Relaxed structures from a DFT study of Mn on Ge's site at the 30° Shockley partial in Ge (Fd-3m)

They can include metastable forms and reference structures, such as a clean host or a free molecule. Learned potentials proposed many of the starting structures, and made any amorphous part.

The defect in the dipole's cell (Ge575Mn, net moment 3 μB), relaxed in r2SCAN:
576
Lattice="21.4749 -19.7064 0.976 20.3655 19.7064 -0.8394 0 0 16.0607" pbc="T T T"
Ge 12.513 9.423 -0.334
Ge 28.772 10.248 -0.286
Ge 17.225 6.145 -0.162
Ge 26.495 6.962 -0.183
Ge 19.525 9.417 -0.152
Ge 26.47 9.412 -0.197
Ge 14.849 10.245 -0.223
Ge 14.871 12.721 -0.208
Ge 17.28 3.686 -0.09
Ge 24.247 3.683 -0.069
Ge 24.19 6.138 -0.131
Ge 19.547 6.958 -0.132
Ge 21.845 10.233 -0.147
Ge 21.852 12.692 -0.121
Ge 17.214 13.523 -0.136
Ge 24.167 13.513 -0.147
Ge 17.271 15.985 -0.065
Ge 24.204 15.97 -0.083
Ge 21.945 2.859 -0.045
Ge 19.612 16.81 -0.035
Ge 19.756 -0.416 0.091
Ge 15.202 0.404 0.076
Ge 22.059 0.403 0.072
Ge 19.892 -2.872 0.197
Ge 12.937 -0.43 0.154
Ge 12.971 -2.902 0.286
Ge 26.882 -2.876 0.29
Ge 29.325 -6.957 0.439
Ge 10.747 -6.304 0.456
Ge 31.66 -6.106 0.545
Ge 10.741 -3.897 0.456
Ge 31.662 -3.615 0.495
Ge 8.41 -7.026 0.579
Ge 6.141 -2.896 0.696
Ge 34.028 -2.827 0.863
Ge 6.205 -0.41 0.871
Ge 3.951 0.428 0.965
Ge 41.265 -0.421 1.081
Ge 38.968 0.418 1.125
Ge 4.232 2.886 1.196
Ge 34.229 -0.368 1.291
Ge 6.601 3.686 1.279
Ge 6.647 6.153 1.369
Ge 34.553 3.765 1.478
Ge 34.578 6.204 1.531
Ge 8.996 6.937 1.583
Ge 11.346 10.264 1.647
Ge 32.244 3.004 1.714
Ge 13.713 6.136 1.75
Ge 29.95 7.016 1.678
Ge 29.939 9.455 1.696
Ge 9.601 -0.654 1.792
Ge 11.436 2.809 1.754
Ge 13.756 3.669 1.835
Ge 27.66 6.16 1.818
Ge 16.04 6.961 1.827
Ge 16.027 9.427 1.799
Ge 25.312 10.228 1.82
Ge 25.311 12.678 1.841
Ge 18.46 2.862 1.943
Ge 25.411 2.866 1.947
Ge 27.702 3.706 1.883
Ge 20.713 6.136 1.886
Ge 23.026 6.954 1.877
Ge 23.001 9.409 1.858
Ge 18.357 10.238 1.851
Ge 18.372 12.701 1.875
Ge 20.699 13.518 1.894
Ge 23.074 16.806 1.947
Ge 20.772 3.679 1.951
Ge 20.75 15.977 1.964
Ge 16.292 -0.42 2.137
Ge 23.233 -0.42 2.091
Ge 30.064 -0.397 2.087
Ge 11.751 0.381 2.134
Ge 18.593 0.407 2.098
Ge 25.522 0.41 2.071
Ge 18.755 -16.82 2.176
Ge 21.08 -15.99 2.16
Ge 21.133 -13.531 2.24
Ge 21.067 -3.692 2.217
Ge 16.424 -2.877 2.228
Ge 23.378 -2.874 2.228
Ge 16.521 -12.691 2.297
Ge 23.46 -12.711 2.26
Ge 16.523 -10.24 2.328
Ge 23.477 -10.25 2.296
Ge 18.834 -9.421 2.29
Ge 25.807 -9.436 2.348
Ge 18.811 -6.967 2.281
Ge 25.795 -6.973 2.331
Ge 14.173 -6.167 2.345
Ge 21.123 -6.149 2.273
Ge 14.13 -3.711 2.291
Ge 28.082 -3.686 2.34
Ge 28.124 -6.152 2.416
Ge 9.582 -3.011 2.431
Ge 30.402 -2.827 2.426
Ge 32.221 0.645 2.354
Ge 30.492 -10.283 2.516
Ge 11.894 -9.463 2.452
Ge 11.882 -7.022 2.476
Ge 32.842 -6.957 2.583
Ge 7.253 -6.218 2.606
Ge 7.276 -3.779 2.65
Ge 35.189 -6.162 2.772
Ge 35.235 -3.694 2.848
Ge 7.578 0.373 2.797
Ge 37.604 -2.895 2.931
Ge 2.828 -0.426 2.958
Ge 0.543 0.417 3.007
Ge 37.884 -0.435 3.14
Ge 35.626 0.405 3.21
Ge 7.8 2.822 3.269
Ge 35.696 2.888 3.427
Ge 10.175 6.078 3.627
Ge 33.427 7.013 3.559
Ge 10.172 3.581 3.686
Ge 31.097 3.888 3.693
Ge 31.089 6.295 3.692
Ge 12.511 6.936 3.729
Ge 12.515 9.42 3.684
Ge 28.784 10.245 3.732
Ge 26.5 6.972 3.833
Ge 26.475 9.422 3.818
Ge 14.852 10.238 3.796
Ge 14.875 12.709 3.817
Ge 14.952 2.854 3.888
Ge 28.868 2.894 3.885
Ge 17.274 3.68 3.929
Ge 24.25 3.685 3.95
Ge 17.218 6.142 3.855
Ge 24.196 6.14 3.885
Ge 19.542 6.956 3.885
Ge 19.523 9.416 3.863
Ge 21.844 10.235 3.869
Ge 21.856 12.695 3.892
Ge 17.214 13.517 3.887
Ge 24.176 13.515 3.866
Ge 24.223 15.974 3.927
Ge 21.948 2.862 3.973
Ge 17.27 15.978 3.963
Ge 19.608 16.807 3.987
Ge 19.789 -0.414 4.104
Ge 26.64 -0.414 4.117
Ge 15.081 0.401 4.127
Ge 22.083 0.407 4.092
Ge 28.904 0.423 4.066
Ge 22.217 -16.818 4.159
Ge 17.632 -15.98 4.21
Ge 24.558 -15.988 4.187
Ge 17.595 -3.695 4.237
Ge 19.897 -2.87 4.214
Ge 12.771 -0.455 4.233
Ge 17.669 -13.523 4.284
Ge 24.617 -13.527 4.271
Ge 19.984 -12.702 4.258
Ge 26.957 -12.717 4.341
Ge 19.992 -10.244 4.294
Ge 15.366 -9.422 4.346
Ge 22.312 -9.427 4.301
Ge 15.345 -6.972 4.341
Ge 22.292 -6.969 4.29
Ge 24.614 -6.155 4.322
Ge 17.651 -6.149 4.289
Ge 24.56 -3.697 4.259
Ge 12.973 -2.903 4.308
Ge 26.875 -2.864 4.307
Ge 13.067 -10.263 4.428
Ge 26.984 -10.247 4.369
Ge 29.334 -6.951 4.449
Ge 29.324 -9.434 4.494
Ge 10.7 -6.173 4.481
Ge 31.673 -6.096 4.548
Ge 10.684 -3.71 4.489
Ge 31.687 -3.601 4.492
Ge 8.404 -7.016 4.598
Ge 6.183 -2.928 4.703
Ge 6.396 -0.46 4.817
Ge 34.08 -2.856 4.856
Ge 4.093 0.407 4.929
Ge 32.315 0.641 4.926
Ge 41.243 -0.427 5.142
Ge 34.462 -0.419 5.198
Ge 38.967 0.417 5.199
Ge 4.252 2.876 5.2
Ge 6.614 3.677 5.274
Ge 6.655 6.148 5.373
Ge 34.59 3.78 5.459
Ge 34.593 6.216 5.538
Ge 32.296 2.996 5.593
Ge 9.001 6.937 5.592
Ge 29.948 7.029 5.734
Ge 29.94 9.463 5.733
Ge 11.345 10.271 5.661
Ge 11.404 2.791 5.784
Ge 13.701 6.124 5.771
Ge 27.66 6.161 5.835
Ge 16.032 6.952 5.847
Ge 16.025 9.419 5.819
Ge 25.311 10.226 5.837
Ge 13.738 3.652 5.856
Ge 27.705 3.707 5.887
Ge 20.716 6.139 5.902
Ge 23.028 6.954 5.892
Ge 23 9.409 5.874
Ge 18.357 10.232 5.867
Ge 18.377 12.693 5.892
Ge 25.305 12.675 5.864
Ge 20.704 13.516 5.909
Ge 30.286 -0.356 5.978
Ge 18.465 2.865 5.958
Ge 25.415 2.866 5.966
Ge 20.776 3.682 5.968
Ge 20.759 15.976 5.977
Ge 23.085 16.808 5.957
Ge 16.329 -0.42 6.109
Ge 23.23 -0.417 6.131
Ge 18.62 0.41 6.091
Ge 25.521 0.411 6.12
Ge 18.758 -16.815 6.198
Ge 21.081 -15.982 6.182
Ge 21.069 -3.69 6.235
Ge 16.429 -2.876 6.236
Ge 23.38 -2.872 6.246
Ge 21.134 -13.523 6.259
Ge 16.532 -12.681 6.307
Ge 23.46 -12.701 6.279
Ge 16.528 -10.232 6.343
Ge 23.482 -10.239 6.312
Ge 18.838 -9.417 6.307
Ge 18.813 -6.963 6.3
Ge 25.808 -6.958 6.344
Ge 21.125 -6.146 6.291
Ge 14.137 -3.713 6.313
Ge 28.109 -3.66 6.346
Ge 11.576 0.355 6.257
Ge 11.896 -9.461 6.44
Ge 25.813 -9.425 6.364
Ge 11.887 -7.025 6.44
Ge 14.179 -6.166 6.353
Ge 28.141 -6.132 6.425
Ge 30.443 -2.798 6.42
Ge 30.493 -10.283 6.529
Ge 32.838 -6.949 6.599
Ge 7.247 -6.225 6.633
Ge 9.548 -3.001 6.58
Ge 7.253 -3.787 6.701
Ge 35.187 -6.167 6.793
Ge 35.236 -3.701 6.873
Ge 2.898 -0.424 6.925
Ge 7.39 0.411 6.921
Ge 37.595 -2.889 6.954
Ge 0.613 0.417 6.991
Ge 37.793 -0.419 7.188
Ge 9.528 -0.648 7.254
Ge 35.515 0.452 7.257
Ge 7.763 2.845 7.303
Ge 35.67 2.919 7.447
Ge 10.166 6.084 7.646
Ge 33.435 7.016 7.571
Ge 10.153 3.589 7.708
Ge 31.161 3.728 7.671
Ge 31.138 6.18 7.686
Ge 12.504 6.939 7.746
Ge 12.512 9.425 7.698
Ge 26.497 6.962 7.85
Ge 26.472 9.412 7.834
Ge 14.851 10.239 7.815
Ge 28.774 10.248 7.754
Ge 14.875 12.711 7.835
Ge 14.965 2.854 7.901
Ge 28.882 2.9 7.886
Ge 17.28 3.688 7.943
Ge 17.224 6.146 7.871
Ge 24.192 6.138 7.903
Ge 19.546 6.96 7.901
Ge 19.524 9.418 7.881
Ge 21.844 10.234 7.886
Ge 21.85 12.693 7.912
Ge 17.217 13.517 7.899
Ge 24.166 13.514 7.885
Ge 24.203 15.971 7.95
Ge 29.099 0.455 8.009
Ge 21.949 2.86 7.99
Ge 24.252 3.682 7.967
Ge 17.278 15.978 7.975
Ge 19.618 16.809 8
Ge 19.765 -0.413 8.135
Ge 26.79 -0.404 8.095
Ge 15.199 0.405 8.109
Ge 22.071 0.405 8.125
Ge 22.233 -16.817 8.169
Ge 17.624 -15.979 8.228
Ge 24.572 -15.989 8.193
Ge 19.895 -2.868 8.231
Ge 12.935 -0.43 8.186
Ge 17.666 -13.521 8.301
Ge 24.625 -13.528 8.28
Ge 19.983 -12.7 8.276
Ge 19.997 -10.241 8.31
Ge 22.317 -9.422 8.317
Ge 22.303 -6.962 8.304
Ge 17.643 -6.146 8.306
Ge 24.626 -6.145 8.335
Ge 17.591 -3.69 8.254
Ge 24.579 -3.684 8.271
Ge 12.97 -2.902 8.317
Ge 26.903 -2.859 8.317
Ge 26.965 -12.723 8.351
Ge 13.053 -10.244 8.442
Ge 26.988 -10.25 8.382
Ge 15.363 -9.425 8.362
Ge 15.337 -6.975 8.358
Ge 29.325 -9.433 8.507
Ge 29.333 -6.948 8.463
Ge 10.747 -6.303 8.488
Ge 10.74 -3.896 8.488
Ge 31.675 -3.587 8.51
Ge 8.41 -7.026 8.615
Ge 31.666 -6.085 8.565
Ge 6.14 -2.895 8.729
Ge 34.061 -2.85 8.87
Ge 6.201 -0.41 8.904
Ge 3.944 0.428 8.999
Ge 41.298 -0.425 9.126
Ge 34.375 -0.41 9.24
Ge 39.015 0.417 9.179
Ge 4.231 2.886 9.228
Ge 6.6 3.687 9.31
Ge 6.646 6.154 9.399
Ge 34.575 3.773 9.5
Ge 34.593 6.21 9.555
Ge 8.996 6.94 9.612
Ge 32.277 2.996 9.699
Ge 29.968 6.995 9.711
Ge 29.948 9.439 9.731
Ge 11.344 10.274 9.676
Ge 9.598 -0.654 9.822
Ge 11.434 2.81 9.784
Ge 13.711 6.137 9.78
Ge 27.672 6.153 9.844
Ge 16.026 9.426 9.837
Ge 13.754 3.671 9.866
Ge 27.724 3.7 9.905
Ge 20.714 6.137 9.918
Ge 16.039 6.961 9.861
Ge 23.027 6.954 9.909
Ge 23.002 9.409 9.89
Ge 18.356 10.239 9.885
Ge 25.313 10.227 9.851
Ge 18.371 12.701 9.912
Ge 25.312 12.677 9.873
Ge 20.698 13.518 9.929
Ge 18.461 2.863 9.975
Ge 25.434 2.865 9.975
Ge 20.774 3.681 9.982
Ge 20.749 15.977 10.001
Ge 23.073 16.807 9.982
Ge 23.3 -0.41 10.127
Ge 30.207 -0.362 10.097
Ge 18.59 0.408 10.131
Ge 25.619 0.412 10.107
Ge 18.763 -16.817 10.21
Ge 21.086 -15.986 10.193
Ge 21.079 -3.684 10.247
Ge 16.29 -0.42 10.169
Ge 11.747 0.382 10.165
Ge 32.421 0.634 10.213
Ge 21.137 -13.527 10.272
Ge 16.531 -12.682 10.326
Ge 23.464 -12.707 10.292
Ge 23.482 -10.244 10.327
Ge 18.84 -9.415 10.32
Ge 18.818 -6.96 10.31
Ge 21.132 -6.141 10.302
Ge 14.13 -3.712 10.322
Ge 16.424 -2.876 10.258
Ge 23.395 -2.866 10.257
Ge 16.529 -10.233 10.357
Ge 25.812 -9.429 10.377
Ge 25.805 -6.963 10.359
Ge 14.174 -6.167 10.376
Ge 28.135 -6.141 10.442
Ge 28.11 -3.672 10.364
Ge 30.491 -10.279 10.545
Ge 11.897 -9.463 10.482
Ge 11.882 -7.023 10.507
Ge 9.581 -3.011 10.462
Ge 30.434 -2.809 10.461
Ge 32.836 -6.942 10.614
Ge 7.254 -6.218 10.64
Ge 7.275 -3.779 10.682
Ge 35.184 -6.155 10.809
Ge 7.576 0.374 10.828
Ge 35.227 -3.684 10.887
Ge 37.603 -2.892 10.964
Ge 2.829 -0.426 11.001
Ge 0.544 0.416 11.058
Ge 37.898 -0.435 11.181
Ge 35.631 0.383 11.246
Ge 7.799 2.823 11.3
Ge 35.687 2.87 11.455
Ge 33.433 7.004 11.586
Ge 10.171 3.583 11.717
Ge 31.146 3.825 11.736
Ge 10.175 6.08 11.656
Ge 31.111 6.251 11.725
Ge 12.512 9.425 11.713
Ge 12.509 6.939 11.759
Ge 26.478 9.417 11.847
Ge 14.848 10.245 11.831
Ge 28.788 10.235 11.762
Ge 14.951 2.854 11.918
Ge 28.89 2.899 11.914
Ge 17.217 6.141 11.886
Ge 24.202 6.138 11.913
Ge 19.541 6.956 11.915
Ge 26.508 6.965 11.859
Ge 19.523 9.416 11.894
Ge 21.844 10.235 11.899
Ge 14.866 12.72 11.854
Ge 21.857 12.694 11.924
Ge 17.208 13.522 11.922
Ge 24.176 13.514 11.897
Ge 21.957 2.862 12
Ge 17.273 3.68 11.959
Ge 24.261 3.682 11.975
Ge 17.259 15.984 12
Ge 24.223 15.974 11.959
Ge 19.599 16.808 12.022
Ge 19.801 -0.414 12.127
Ge 22.102 0.407 12.109
Ge 22.217 -16.818 12.193
Ge 17.622 -15.983 12.24
Ge 24.557 -15.989 12.22
Ge 19.901 -2.87 12.241
Ge 26.77 -0.408 12.166
Ge 15.076 0.401 12.156
Ge 29.084 0.442 12.159
Ge 17.668 -13.526 12.315
Ge 24.617 -13.527 12.303
Ge 19.984 -12.702 12.29
Ge 19.994 -10.242 12.324
Ge 22.315 -9.423 12.331
Ge 22.3 -6.962 12.319
Ge 17.652 -6.15 12.319
Ge 17.597 -3.695 12.266
Ge 24.579 -3.684 12.287
Ge 12.972 -2.904 12.339
Ge 26.907 -2.865 12.338
Ge 12.768 -0.456 12.263
Ge 26.957 -12.717 12.372
Ge 26.983 -10.248 12.4
Ge 15.367 -9.426 12.376
Ge 15.346 -6.974 12.371
Ge 24.624 -6.147 12.351
Ge 13.068 -10.268 12.458
Ge 29.321 -9.436 12.524
Ge 29.328 -6.953 12.48
Ge 10.7 -6.175 12.512
Ge 10.684 -3.711 12.519
Ge 31.673 -3.599 12.543
Ge 8.406 -7.023 12.628
Ge 31.659 -6.093 12.585
Ge 6.183 -2.926 12.734
Mn 31.967 0.593 12.685
Ge 34.04 -2.805 12.869
Ge 6.399 -0.459 12.85
Ge 4.096 0.407 12.965
Ge 34.22 -0.316 13.131
Ge 41.221 -0.426 13.191
Ge 4.253 2.876 13.232
Ge 38.934 0.415 13.253
Ge 6.615 3.677 13.305
Ge 6.656 6.148 13.403
Ge 34.538 3.732 13.489
Ge 34.572 6.186 13.569
Ge 9.001 6.937 13.622
Ge 32.265 2.859 13.689
Ge 11.344 10.271 13.693
Ge 11.404 2.792 13.814
Ge 13.7 6.125 13.799
Ge 29.958 7.003 13.76
Ge 16.024 9.419 13.848
Ge 29.944 9.444 13.761
Ge 13.737 3.652 13.885
Ge 27.714 3.701 13.919
Ge 20.716 6.137 13.929
Ge 27.662 6.155 13.866
Ge 16.032 6.952 13.876
Ge 23.03 6.953 13.918
Ge 23.001 9.407 13.902
Ge 18.356 10.233 13.897
Ge 25.312 10.223 13.865
Ge 18.376 12.695 13.921
Ge 25.307 12.673 13.893
Ge 20.703 13.516 13.939
Ge 18.466 2.863 13.985
Ge 25.421 2.868 13.995
Ge 20.777 3.681 13.993
Ge 20.757 15.976 14.006
Ge 23.084 16.807 13.987
Ge 16.328 -0.421 14.133
Ge 23.246 -0.419 14.143
Ge 18.619 0.409 14.11
Ge 25.544 0.411 14.127
Ge 18.746 -16.817 14.231
Ge 21.072 -15.985 14.215
Ge 21.13 -13.526 14.291
Ge 16.516 -12.702 14.338
Ge 23.457 -12.705 14.31
Ge 23.478 -10.243 14.343
Ge 18.832 -9.426 14.337
Ge 18.809 -6.968 14.329
Ge 21.124 -6.15 14.32
Ge 14.136 -3.715 14.343
Ge 21.069 -3.691 14.263
Ge 16.428 -2.878 14.264
Ge 23.383 -2.875 14.272
Ge 30.382 -0.338 14.289
Ge 11.577 0.356 14.287
Ge 16.519 -10.246 14.373
Ge 25.809 -9.43 14.395
Ge 25.803 -6.964 14.377
Ge 14.179 -6.17 14.383
Ge 28.105 -3.674 14.387
Ge 11.896 -9.469 14.469
Ge 11.886 -7.029 14.47
Ge 28.135 -6.146 14.461
Ge 30.432 -2.811 14.491
Ge 30.492 -10.282 14.56
Ge 32.83 -6.948 14.629
Ge 9.549 -3.001 14.61
Ge 7.247 -6.225 14.66
Ge 7.254 -3.788 14.73
Ge 35.168 -6.134 14.819
Ge 35.201 -3.651 14.9
Ge 37.568 -2.877 14.985
Ge 2.896 -0.425 14.957
Ge 0.61 0.417 15.024
Ge 7.395 0.412 14.951
Ge 37.669 -0.402 15.212
Ge 9.531 -0.648 15.285
Ge 35.331 0.454 15.272
Ge 7.765 2.845 15.333
Ge 35.638 2.908 15.484
Ge 33.424 7.001 15.602
Ge 10.155 3.59 15.739
Ge 31.146 3.705 15.719
Ge 10.167 6.084 15.676
Ge 31.125 6.168 15.734
Ge 12.505 6.938 15.776
Ge 14.966 2.853 15.929
Ge 28.86 2.892 15.937
Ge 28.976 0.436 16.099
Ge 22.231 -16.818 16.198
Ge 24.569 -15.991 16.223
Ge 26.699 -0.424 16.151
Ge 17.601 -15.99 16.26
Ge 17.654 -13.531 16.332
Ge 24.623 -13.529 16.31
Ge 19.973 -12.708 16.307
Ge 19.989 -10.249 16.34
Ge 22.31 -9.429 16.347
Ge 22.293 -6.97 16.335
Ge 17.64 -6.151 16.336
Ge 17.588 -3.694 16.282
Ge 24.561 -3.697 16.303
Ge 26.964 -12.726 16.381
Ge 26.984 -10.254 16.413
Ge 15.358 -9.434 16.392
Ge 15.333 -6.98 16.388
Ge 24.616 -6.156 16.367
Ge 13.048 -10.253 16.473
Ge 29.321 -9.441 16.54
